C6N6Se3 (P21/m) by DD-r²SCANH -> calculated minimum direct band gap 1.340 eV
tetragonal AgPbSeF (P4/nmm, #129), -2% isotropic strain within the (001) plane by PBEsol -> calculated minimum direct band gap 1.492 eV
monoclinic Mg3Nb2O8 (C2/m, #12), under uniaxial strain of -1% in the [100] direction by WC -> calculated minimum direct band gap 4.451 eV
trigonal Hf2Sn3S4Se6 (P3m1, #156), +1.5% isotropic strain within the (0001) plane by B3LYP -> calculated minimum direct band gap 2.215 eV
monoclinic K2NaYb3S6 (C2/m, #12) by r²SCAN (remark: 4f levels left out) -> calculated minimum direct band gap 3.243 eV
trigonal Li3AgLu4Se8 (P-3m1, #164) by r²SCANh -> calculated minimum direct band gap 2.272 eV, optical transition energy (median) 6.335 eV
orthorhombic silver thioarsenate (Pmn21, #31), P = 1.5 GPa by r²SCAN -> calculated minimum direct band gap 1.078 eV
orthorhombic SrPb4Se4S (Immm, #71) by AM05 -> calculated minimum direct band gap 1.019 eV
Ga3AlPAs3 (P3m1) by HSE06 -> calculated minimum direct band gap 1.716 eV
monoclinic H8NC3Cl (P21/c, #14), under uniaxial strain of +2.4% in the [010] direction by r²SCAN+D3(BJ)-ATM -> calculated minimum direct band gap 6.282 eV
monoclinic C6Cl2N2S4 (P21/c, #14), P = 4 GPa by mBEEF -> calculated minimum direct band gap 0.874 eV
monoclinic LaAg5Se4 (C2/m, #12) by HSE06 -> calculated minimum direct band gap 0.577 eV
monoclinic C16H6N4O4 (P21, #4), P = 1.5 GPa by LDA -> calculated minimum direct band gap 1.354 eV
Al8N7As (Fmm2) by PBEsol+D3 -> calculated minimum direct band gap 0.895 eV
Ge2Si5 (R3m) by PBEsol -> calculated minimum direct band gap 1.063 eV
wolframite-type scandium tantalate, under uniaxial strain of +1.2% in the [010] direction by GW (G0W0@HSE06) -> calculated minimum direct band gap 6.468 eV